Simulation summary

Calculations on a silver interstitial in diamond cubic silicon (Fd$\bar{3}$m) (at the energy minimum of the migration path) with DFT-HSE06 (remark: the same calculation in r2SCAN missed its lab check) yield a principal value of the isotropic elastic dipole tensor, P, for q = +1 and E$_F$ = E$_{VBM}$ (positive = expansive) of 8.8 eV.

With ωB97M-V//r2SCAN+rVV10, we obtain for B2H6 adsorbed on amorphous SiO2 with 4.1 OH per nm² (coverage 0.69 per nm², intact) (remark: the same calculation in r2SCAN+rVV10 missed its lab check; one small patch, and a learned potential made the glass; the surface is metastable, as it has a lower form) an adsorption energy E$_{ads}$ (negative = exothermic) of -0.41 eV.

With r2SCAN ΔSCF on r2SCAN+rVV10 geometries, we obtain for an F atom (in F5W; bonded to W, and to Ru of the surface; F-W 1.97 Å, F-surface Ru 2.21 Å; one of 2 alike) of the adsorbed product of the step WF6 → WF5* + F* on Ru(0001) (clean surface) (adsorbate coverage of 0.99 per nm²) (remark: its lab check passed, but had no case like this; the product may have lower forms) an E$_B$(F 1s) (E$_F$ = 0, calibrated to one experimental line) of 684.41 eV.

With DFT-r2SCAN, we obtain for an O atom (bonded to 1 In and 2 Ga at 1.85 to 2.12 Å) in a-In-Ga-O (cation ratio In:Ga = 1:5) (defect-free, melt-quenched sample 1) (remark: such values missed their lab check; a learned potential made the glass) a C_Q(¹⁷O) of 6.27 MHz and an EFG tensor asymmetry of 0.18.